According to HISS, the Ga2BP3(010) surface (Cm) (5.4 Å film) (remark: doubtful: the gap is so narrow that the bands may be crossed or inverted) has a calculated smallest direct gap of 0.624 eV.

According to HISS, the (010) facet of Sc2Se3 (scandium selenide) (Fddd) (10.7 Å film) has a calculated bandgap of 2.16 eV. Experimentally, bulk Sc2Se3 (Fddd) has a band gap of 2.13 eV.

At the r²SCAN level, a neutral Hf vacancy (next to 2 C and 1 N) in Hf8C3N2 (C2/m) (26-atom cell) shows an average outward displacement of the defect's nearest neighbors of 0.081 Å and a maximum change in position of a host atom of 0.124 Å.

According to r2SCAN+D4, the LiSbS(010) surface (P2_1/m) (10.9 Å film) has a vacuum work function of 4.33 eV.

According to PBEsol, a (10-10)-oriented slab of intermetallic CoPd (about 9 Å thick ({211} on the underlying cubic axes), with Pt for the outermost Pd) has a vacuum work function of 5.12 eV.

At the r²SCAN level, the neutral Mg vacancy in Mg2GeO4 (Fddd) (28-atom cell, from the pure elements) shows a formation enthalpy of 9.28 eV.

At the rev-vdW-DF2 level, the intermetallic SrRhAuGa2(110) surface (P4/nmm) (6.5 Å film) shows a calculated bandgap of 0.00 eV.

At the PBEsol level, the (11-20) facet of PdNiF2 (palladium nickel fluoride) (R-3m) (4.3 Å film) (remark: doubtful) shows a magnetization M of 0.49 μ_B/atom.

According to r²SCAN, the intermetallic LaPdAgSn2(100) surface (P4/nmm) (6.8 Å film) has a D(E) averaged from about 0.2 eV below to about 0.2 eV above EF of 0.742 states/eV per atom.

At the MACE-MPA-0 (machine-learned potential) level, Cu4Sn3Bi (Pmm2) shows a V/N of 20.0 Å^3/atom.

According to PBEsol+U, the (11-20) facet of SrNiF6 (strontium nickel fluoride) (R-3m) (10.7 Å film) has a conduction band minimum below the vacuum level of 7.59 eV.

At the LDA level, the intermetallic TiPt2Al4(10-11) surface (R-3m) (10.9 Å film) (remark: doubtful: it includes the strain energy of another functional's geometry) shows a surface energy per unit area of 1.96 J/m2.